Computed values

At the PBE0-D3(BJ)//ωB97X-D3(BJ) level, the gas-phase dissociative electron attachment e⁻ + n-C3F7 → C3F6⁻ + F (parent molecule: heptafluoropropyl radical) (remark: not checked against measurements) shows a reaction threshold energy from thermochemistry at 0 K of 2.26 eV. According to r²SCAN-D4//ωB97X-D3(BJ), the gas-phase EI fragmentation pathway SeHCl + e⁻ → SeCl + H⁺ + 2e⁻ (remark: not checked against measurements) has a reaction threshold energy from thermochemistry at 0 K of 16.54 eV. At the ωB97M-V//ωB97X-D3(BJ) level, the gas-phase dissociative electron attachment e⁻ + GaClI2 → GaClI⁻ + I (remark: not checked against measurements) shows a reaction threshold energy from thermochemistry at 0 K of -0.44 eV. According to CCSD(T)//ωB97X-D3(BJ), the RhCl⁻ + NH$_{2}$ channel of dissociative attachment to RhCl(NH$_{2}$) in the gas phase (remark: not checked against measurements; a ground state's spin is unsure) has a reaction threshold energy from thermochemistry at 0 K of 0.98 eV. At the ωB97M-V//ωB97X-D3(BJ) level, the gas-phase dissociative electron attachment e⁻ + W(vinyl)F5 → WF5 + C2H3⁻ (remark: not checked against measurements) shows a reaction threshold energy from thermochemistry at 0 K of 1.59 eV. At the CCSD(T)//ωB97X-D3(BJ) level, the I⁻ + SiHFCl⁺ ion-pair channel of gas-phase SiHFClI under electron impact (remark: not checked against measurements) shows a reaction threshold energy from thermochemistry at 0 K of 8.29 eV. At the r²SCAN-D4//ωB97X-D3(BJ) level, the gas-phase dissociative electron attachment e⁻ + GeH3(iBu) → GeH3 + iBu⁻ (remark: not checked against measurements) shows a reaction threshold energy from thermochemistry at 0 K of 3.01 eV. At the r²SCAN-D4//ωB97X-D3(BJ) level, the gas-phase dissociative ionization e⁻ + Cu(nacnac)(PH3) → Cu(PH3) + nacnac⁺ (rearranged) + 2 e⁻ (nacnac: N,N'-dimethyl-2,4-pentanediiminato) (remark: not checked against measurements) shows a reaction threshold energy from thermochemistry at 0 K of 8.82 eV. At the B2GP-PLYP-D3(BJ)//ωB97X-D3(BJ) level, dissociative ionization of gaseous YH$_{2}$(OH) by electron impact to give YH$_{2}$ + OH⁺ + 2 e⁻ (remark: not checked against measurements) shows a reaction threshold energy from thermochemistry at 0 K of 18.56 eV. According to B2GP-PLYP-D3(BJ)//ωB97X-D3(BJ), the gas-phase dissociative electron attachment e⁻ + Y(SH)3 → Y(SH)2 + SH⁻ (remark: not checked against measurements) has a reaction threshold energy from thermochemistry at 0 K of 1.85 eV. According to CCSD(T)//ωB97X-D3(BJ), the gas-phase ion-pair formation e⁻ + SnH2(py) → SnH2⁻ + pyridine⁺ + e⁻ (py: pyridine) (remark: not checked against measurements) has a reaction threshold energy from thermochemistry at 0 K of 8.97 eV. At the ωB97M-V//ωB97X-D3(BJ) level, the gas-phase dissociative electron attachment e⁻ + SeHI → SeH + I⁻ (remark: not checked against measurements) shows a reaction threshold energy from thermochemistry at 0 K of -1.33 eV. According to r²SCAN-D4//ωB97X-D3(BJ), the gas-phase dissociative electron attachment e⁻ + AlHF2 → AlHF + F⁻ (remark: not checked against measurements) has a reaction threshold energy from thermochemistry at 0 K of 3.34 eV. According to ωB97M-V//ωB97X-D3(BJ), the gas-phase dissociative electron attachment e⁻ + Sn(NHMe)(NEtMe) → Sn(NHMe) + NEtMe⁻ (remark: not checked against measurements) has a reaction threshold energy from thermochemistry at 0 K of 2.03 eV. At the B2GP-PLYP-D3(BJ)//ωB97X-D3(BJ) level, the gas-phase dissociative electron attachment e⁻ + SeMe(NHMe) → Se(NHMe)⁻ + CH3 (remark: not checked against measurements) shows a reaction threshold energy from thermochemistry at 0 K of 0.88 eV. At the B2GP-PLYP-D3(BJ)//ωB97X-D3(BJ) level, the gas-phase EI fragmentation pathway TiCl$_{2}$(NH$_{3}$) + e⁻ → TiCl(NH$_{3}$) + Cl⁺ + 2e⁻ (remark: not checked against measurements; a ground state's spin is unsure) shows a reaction threshold energy from thermochemistry at 0 K of 18.09 eV. At the B2GP-PLYP-D3(BJ)//ωB97X-D3(BJ) level, the gas-phase dissociative ionization e⁻ + InCl3(NH3) → InCl3⁺ + NH3 + 2 e⁻ (remark: not checked against measurements) shows a reaction threshold energy from thermochemistry at 0 K of 12.24 eV. According to r²SCAN-D4//ωB97X-D3(BJ), formation of a rearranged RuO$_{2}$H⁺ ion via e⁻ + RuO$_{2}$H$_{2}$ → RuO$_{2}$H⁺ + H + 2e⁻ in the gas phase (remark: not checked against measurements) has a reaction threshold energy from thermochemistry at 0 K of 12.13 eV. According to CCSD(T)//ωB97X-D3(BJ), TaBr⁺ formation from gas-phase TaOBr (e⁻ + TaOBr → TaBr⁺ + O + 2e⁻) (remark: not checked against measurements; a ground state's spin is unsure) has a reaction threshold energy from thermochemistry at 0 K of 15.38 eV. At the ωB97M-V//ωB97X-D3(BJ) level, the reaction Ti(OH)(g) + e⁻ → Ti⁺(g) + OH⁻(g) + e⁻ (remark: not checked against measurements; unsure, as CCSD(T) disagrees; a ground state's spin is unsure) shows a reaction threshold energy from thermochemistry at 0 K of 9.27 eV. At the ωB97M-V//ωB97X-D3(BJ) level, the Cl⁻ + SeOCl⁺ ion-pair channel of gas-phase SeOCl$_{2}$ under electron impact (remark: not checked against measurements) shows a reaction threshold energy from thermochemistry at 0 K of 8.13 eV. At the PBE0-D3(BJ)//ωB97X-D3(BJ) level, Cl atom elimination from TaClBr$_{2}$ upon gas-phase electron capture to leave the TaBr$_{2}$⁻ anion (remark: not checked against measurements; a ground state's spin is unsure) shows a reaction threshold energy from thermochemistry at 0 K of 3.21 eV. According to CCSD(T)//ωB97X-D3(BJ), the gas-phase dissociative electron attachment e⁻ + InMe(SH) → InMe⁻ + SH (remark: not checked against measurements) has a reaction threshold energy from thermochemistry at 0 K of 1.60 eV. At the r²SCAN-D4//ωB97X-D3(BJ) level, the gas-phase dissociative electron attachment e⁻ + YMe3 → YMe2⁻ + CH3 (remark: not checked against measurements) shows a reaction threshold energy from thermochemistry at 0 K of 1.85 eV. At the B2GP-PLYP-D3(BJ)//ωB97X-D3(BJ) level, the gas-phase dissociative electron attachment e⁻ + TiCpCl3 → TiCpCl2⁻ + Cl (remark: not checked against measurements) shows a reaction threshold energy from thermochemistry at 0 K of 2.51 eV. According to B2GP-PLYP-D3(BJ)//ωB97X-D3(BJ), the gas-phase ion-pair formation e⁻ + Et2S → CH3CH2SCH2⁺ + CH3⁻ + e⁻ (parent molecule: diethyl sulfide) (remark: not checked against measurements) has a reaction threshold energy from thermochemistry at 0 K of 10.21 eV. According to ωB97M-V//ωB97X-D3(BJ), the gas-phase dissociative ionization e⁻ + AlMeCl2 → AlMeCl⁺ + Cl + 2 e⁻ (remark: not checked against measurements) has a reaction threshold energy from thermochemistry at 0 K of 12.00 eV. At the PBE0-D3(BJ)//ωB97X-D3(BJ) level, the gas-phase dissociative electron attachment e⁻ + ZnEt(vinyl) → ZnEt + C2H3⁻ (remark: not checked against measurements) shows a reaction threshold energy from thermochemistry at 0 K of 2.74 eV. At the r²SCAN-D4//ωB97X-D3(BJ) level, SbH(NCO)⁺ formation from gas-phase SbH$_{2}$(NCO) (e⁻ + SbH$_{2}$(NCO) → SbH(NCO)⁺ + H + 2e⁻) (remark: not checked against measurements) shows a reaction threshold energy from thermochemistry at 0 K of 10.95 eV. According to ωB97M-V//ωB97X-D3(BJ), the gas-phase dissociative electron attachment e⁻ + Zr(allyl)Cl3 → ZrCl3⁻ + allyl (remark: not checked against measurements; a ground state's spin is unsure) has a reaction threshold energy from thermochemistry at 0 K of 1.31 eV. At the PBE0-D3(BJ)//ωB97X-D3(BJ) level, the gas-phase ion-pair formation e⁻ + TeHMe → TeMe⁺ + H⁻ + e⁻ (remark: not checked against measurements) shows a reaction threshold energy from thermochemistry at 0 K of 10.36 eV. According to B2GP-PLYP-D3(BJ)//ωB97X-D3(BJ), the gas-phase electron-impact dissociative ionization Ru(OH) + e⁻ → Ru⁺ + OH + 2e⁻ (remark: not checked against measurements; an atom's spin-orbit lowering may be too small) has a reaction threshold energy from thermochemistry at 0 K of 10.41 eV.